compound	space group	system	method	remark	result
monoclinic hafnium oxide	P2_1/c, monoclinic	Fe interstitial, charge +3, spin 3/2, about Ci symmetry, nucleus: O with 3 Hf at 2.07 to 2.08 Å, 3.63 Å from the atom with the most spin, mean of 2 alike	HSE	-	isotropic ¹⁷O hyperfine coupling a -0.50 MHz; axial ¹⁷O hyperfine coupling b (A∥ = a + 2b) -0.43 MHz; net spin on the atom (in its Voronoi cell) 0.003 electrons; net p spin on the atom (in its PAW sphere) 0.002 electrons
Ru(0001) (clean surface)	-	reaction [C6H13S]* + Ru(tmm)(CO)3 → [C6H13S]Ru(tmm)(CO)2* + CO (Ru(tmm)(CO)3 = tricarbonyl(trimethylenemethane)ruthenium) at a full inhibitor layer of hexanethiol (bound by HexSH → C6H13S* + ½ H2; 5.7 per nm²), 1.57 nm² cell	rev-vdW-DF2//r2SCAN+rVV10	not checked against measurements; a higher saddle may lie on the way; from a constrained structure, not a true saddle	transition-state energy (relative to the separated reactants) 2.64 eV; activation barrier (from the adsorbed state) 2.89 eV
gaseous MgH(vinyl)	-	name: hydrido(vinyl)magnesium	binary-encounter-Bethe (BEB) theory on Hartree-Fock orbitals with an ωB97M-V threshold	not checked against measurements	electron-impact ionization rate coefficient (Maxwellian electrons, kT = 2 eV) 4.4e-16 m³/s; electron-impact ionization rate coefficient (Maxwellian electrons, kT = 3 eV) 3.1e-15 m³/s; electron-impact ionization rate coefficient (Maxwellian electrons, kT = 5 eV) 1.7e-14 m³/s; electron-impact ionization rate coefficient (Maxwellian electrons, kT = 10 eV) 7.4e-14 m³/s
non-crystalline Al2O3	-	reaction Al-O + H2O → Al-OH + H-O of one molecule with one Al-O bond, at one 1.72 Å bond picked for a low transition state, with the attacked Al bonded to 4 O, and the leaving O to 3 Al at angles of 127° and 148° to the bond, in the product	r2SCAN+rVV10	a learned potential made the glass; other bonds change too; the attacked bond doesn't fully break	distance from the attacked Al to the leaving O 1.76 Å; distance from the attacked Al to the molecule's O 1.88 Å; distance from the molecule's O to the transferred H 3.07 Å; distance from the leaving O to the transferred H 0.97 Å
the reaction Pt(CH2CHCH2)2(g) + 1/2 Si2H6(g) → PtSi(s) + 2 CH3CHCH2(g) + 1/2 H2(g)	-	-	rev-vdW-DF2	this method missed its lab check, putting depositions too far uphill	electronic reaction energy -3.49 eV; reaction free energy with each gas at 1 bar (200 °C) -4.13 eV; reaction free energy with each gas at 1 bar (300 °C) -4.28 eV; reaction free energy with each gas at 1 bar (400 °C) -4.44 eV
amorphous SiO2 with an orthorhombic HfO2(100) overlayer	-	mean line of the regular O atoms inside the amorphous SiO2 in a stack	PBEsol ΔSCF on HSE06 geometries	one small model of the interface; includes this model's interface dipole	core-level O 1s binding-energy shift (relative to the mean line inside the orthorhombic HfO2) 1.77 eV
rutile TiO2	-	(100) film at +0.5% biaxial strain, space group Pnnm, the ideal rutile cell's axes, single domain at 0 K and fixed strain	DFT-LDA	the same calculation in r2SCAN+rVV10 missed its lab check; undoped rutile TiO2 comes out much too soft	mean static permittivity 299; static permittivity normal to the film 207; static permittivity along a 207; static permittivity along b 246; static permittivity along c 445
a-InGaZnO4 (low density, 4.75 g/cc)	-	O atom (neighbours Zn at 1.94 Å (which has 3 O), Zn at 2.06 Å (3 O), In at 2.20 Å (5 O), In at 2.21 Å (5 O); 2.78 Å from the defect) at an O vacancy (charge +2; the missing O was bonded to 1 In and 3 Zn; nearest metals In at 2.0 Å, Zn at 2.0 Å, Zn at 2.3 Å, Zn at 3.1 Å and Zn at 3.2 Å)	r2SCAN ΔSCF	not checked against measurements; a learned potential made the glass; without the cell's charged background, about 0.2 eV higher per unit of positive charge	core-level O 1s binding-energy shift (relative to its element's mean in the defect-free film) 0.45 eV
subsurface C_i in NiSi2(111) (Si termination)	-	2.0 C atoms/nm², most stable site up to 2.58 Å deep	BEEF-vdW on rescaled rev-vdW-DF2 geometries	the same calculation in rev-vdW-DF2 missed its lab check on pure metals	absorption energy (C taken from gaseous CH4 minus 2 H2, negative if exothermic) 3.85 eV; energy relative to C on the surface 0.52 eV
bare CuO(111)	-	reaction Cu* + TiCl4(g) → [1 Ti in Cu's place, with 2 Cl adsorbed]* + CuCl2(g) at a top Cu atom (originally bonded to 3 O), 1.39 nm² cell	r2SCAN+rVV10	not checked against measurements; another spin state is close in energy; r2SCAN+rVV10 distorts this crystal's cell	reaction energy of the conversion -1.12 eV
rutile TiO2	-	(101) film clamped to the lattice of RhO2, space group P21/c, the ideal rutile cell's axes, single domain at 0 K and fixed strain	DFT-LDA	the same calculation in r2SCAN+rVV10 missed its lab check; functionals disagree over twofold along one direction; undoped rutile TiO2 comes out much too soft	mean static permittivity 181; static permittivity normal to the film 253; static permittivity along a 190; static permittivity along b 124; static permittivity along c 228
dried a-SiO2 slab with a free OH coverage of 1.4 nm⁻² and strained Si exposed at the surface	-	Hf atom (bonded to O and 11 C, and to O of the surface) of intact adsorbed Hf(MeCp)2Me(OMe), coverage 0.69 per nm²	r2SCAN ΔSCF on r2SCAN+rVV10 geometries	not checked against measurements; one small patch, and a learned potential made the glass; the surface is metastable, as it has a lower form; less sure for a transition metal in a compound	core-level Hf 4f7/2 binding-energy shift (relative to Hf bonded to O and 11 C in gaseous Hf(MeCp)2Me(OMe)) 0.48 eV; initial-state part of the Hf 4f7/2 shift (relative to Hf bonded to O and 11 C in gaseous Hf(MeCp)2Me(OMe)) 1.27 eV; final-state (screening) part of the Hf 4f7/2 shift (relative to Hf bonded to O and 11 C in gaseous Hf(MeCp)2Me(OMe)) -0.79 eV
LiNbO3-type lithium tantalate	-	substitutional Al on the Li site	r²SCAN	-	Bader charge of the Al atom (defect charge +2) 2.60 e
tungsten disilicide (WSi2)	I4/mmm, tetragonal	substitutional Cu on the W site	PBEsol + defect scattering theory	not checked against measurements; only the initial slope, as a whole at.% may add far less	residual resistivity in the dilute limit (averaged over directions) 84.8 μΩ cm per at.%
single Mg atom on freestanding 1T-PtSe2 monolayer with two Se vacancies at nearest sites on opposite faces	-	-	r2SCAN+rVV10	this method missed its lab check	binding energy (at its deepest site, against the free atom, positive if bound) 3.22 eV; energy relative to the free atom (at the transition state for passing through) -2.24 eV; energy relative to bulk Mg (at its deepest site) -1.41 eV; energy relative to bulk Mg (at the transition state for passing through) -0.43 eV; energy relative to an adatom on the pristine sheet (at its deepest site) -2.24 eV; energy relative to an adatom on the pristine sheet (at the transition state for passing through) -1.27 eV
bare InP(001)(2×4) mixed-dimer surface	-	reaction H2S(g) → SH* + H* (dissociative adsorption; SH goes to the In atom and H to the P atom) at the two atoms of one dimer (bare In and bare P), 2.77 nm² cell	r2SCAN+rVV10	-	Bader charge of the reacting In atom at the transition state 0.54 e; Bader charge of the reacting P atom at the transition state -0.82 e; Bader charge of the reacting S atom at the transition state -0.31 e; Bader charge of the reacting H atom at the transition state 0.15 e
copper (Cu)	Fm-3m, cubic	under a constant hydrostatic tension of 2 GPa, in tension along [100], other stresses relaxed, stress and strain counted from the hydrostatic state	r²SCAN	not checked against measurements; in r2SCAN an instability sets in before the peak	ideal tensile strength (first peak of the true stress) 25.8 GPa; engineering tensile strain at the peak stress 37.5 %
amorphous In2O3 (a-In2O3)	-	In atom (bonded to 5 O at 2.02 to 2.60 Å), defect-free, quenched sample 1	HSE06 on r2SCAN geometries	such values missed their lab check, which had only other elements; a learned potential made the glass; the sign means little, as η is near 1	quadrupole coupling C_Q of ¹¹⁵In -334 MHz
oxygen vacancy near the a-SiO2/a-InGaZnO4 interface (model 2)	-	6.4 Å into the amorphous InGaZnO4 from interface 2, total charge +1, reaction: H in the O vacancy → the vacancy + H on a nearby anion	r²SCAN	one path at one site in one model; only H's modes are counted; not checked against measurements	zero-point correction to the forward barrier (with hydrogen) -0.032 eV; zero-point correction to the forward barrier (with deuterium) -0.023 eV; zero-point correction to the reverse barrier (with hydrogen) -0.167 eV; zero-point correction to the reverse barrier (with deuterium) -0.118 eV; zero-point correction to the reaction energy (with hydrogen) 0.135 eV; zero-point correction to the reaction energy (with deuterium) 0.095 eV
gas-phase dissociation SnMe2(NH2) → SnMe2 + NH2	-	-	CCSD(T)//ωB97X-D3(BJ)	not checked against measurements	bond dissociation energy at 0 K 2.08 eV
β-silicon nitride	P6_3/m, hexagonal	pair made of substitutional C on the N site and substitutional C on the N site, charge -1, spin 1/2, on the N site with 3 Si at a mean 1.73 Å and the N site with 3 Si at a mean 1.73 Å, about C3h symmetry, nucleus: Si with 4 N at 1.73 to 1.74 Å, 4.35 Å from the atom with the most spin, mean of 6 alike	DD-PBE0 on HSE06 geometries	this charge is never the stable one; the isotropic part lacks core polarization	isotropic ²⁹Si hyperfine coupling a -1.09 MHz; axial ²⁹Si hyperfine coupling b (A∥ = a + 2b) -0.17 MHz
dissociation of adsorbed Mo(CH3) into Mo* and CH3* on Mo(321)	-	-	harmonic transition-state theory on r2SCAN+rVV10//rev-vdW-DF2	the same calculation in rev-vdW-DF2 missed its lab check on barriers; no saddle, as the path falls straight to the products	log10 of the forward rate constant in s⁻¹ (200 °C) 11.9; log10 of the forward rate constant in s⁻¹ (300 °C) 12.1; log10 of the forward rate constant in s⁻¹ (400 °C) 12.2; log10 of the backward rate constant in s⁻¹ (300 °C, per site at unit coverages) 10.3
iPrOH adsorbed on hydroxylated monoclinic ZrO2(-111), with 4.5 bridging OH per nm²	-	coverage 0.75 per nm², intact	HSE06-D3//r2SCAN+rVV10	not checked against measurements; a bond of the surface opens	adsorption energy (negative if bound) -1.46 eV
Be and Hf co-doped wurtzite GaN (12.5% and 12.5% of cation sites, respectively)	-	stress-free, one quasi-random Ga36Be6Hf6N48 cell, single domain	GGA-PBEsol	not checked against measurements	piezoelectric constant e33 1.83 C/m²; piezoelectric constant e31 -0.59 C/m²; piezoelectric constant e15 -0.23 C/m²; piezoelectric constant e31,f of a clamped film -1.37 C/m²